DFT results

Task: estimate the r2SCAN+U result for zinc manganese oxide (ZnMn3O7) (space group R-3, rhombohedral) (T/K = 600).
Answer: median group velocity of heat-carrying phonons along the direction of highest thermal conductivity 3.6 km s⁻¹ and τ_median of heat carriers along the axis of largest κ 12 ps

Q: What does DFT (r2SCAN) give for O6PtSrTe (space group P312, trigonal) (T/K = 300)?
A: The median velocity of phonons carrying heat along the worst-conducting direction is 1.4 km s⁻¹ and the κ-weighted median phonon lifetime for transport along the least conductive direction is 18 ps.

Task: estimate the r2SCAN+rVV10 result for α-diarsenic tritelluride (T/K = 300).
Answer: median group velocity of heat-carrying phonons along the direction of highest thermal conductivity 1.2 km s⁻¹ and τ_median of heat carriers along the axis of largest κ 5.3 ps

Task: estimate the r2SCAN+rVV10 result for thallium actinium iodide (TlAcI) (space group R-3m, rhombohedral) (T/K = 300).
Answer: median velocity of phonons carrying heat along the worst-conducting direction 0.51 km s⁻¹ and κ-weighted median phonon lifetime for transport along the least conductive direction 41 ps

Task: estimate the DFT (r2SCAN) result for neodymium copper oxide (Nd4Cu2O7) (space group C2/m, monoclinic) (T/K = 300).
Answer: median group velocity of heat-carrying phonons along the direction of highest thermal conductivity 2.3 km s⁻¹ and τ_median of heat carriers along the axis of largest κ 2.3 ps

Q: What does DFT (r2SCAN) give for SrB2C2 (space group I4/mcm) (at 600 K)?
A: The median group velocity of heat-carrying phonons along the direction of highest thermal conductivity is 6.4 km s⁻¹ and the τ_median of heat carriers along the axis of largest κ is 1.4 ps.

Q: What does r2SCAN+rVV10 give for Se2S (space group C2) (at 300 K)?
A: The median velocity of phonons carrying heat along the worst-conducting direction is 1.0 km s⁻¹ and the κ-weighted median phonon lifetime for transport along the least conductive direction is 5.1 ps.

Q: What does DFT (r2SCAN) give for CaCuN (space group P42/mmc) (at 600 K)?
A: The median velocity of phonons carrying heat along the worst-conducting direction is 2.1 km s⁻¹ and the κ-weighted median phonon lifetime for transport along the least conductive direction is 3.9 ps.